DFT results

formula  space group  functional  κL along the highest-κ direction at 300 K (r2SCAN, BTE) [W/m·K]
Na2KSb  Fm-3m, cubic  r²SCAN+rVV10  1.49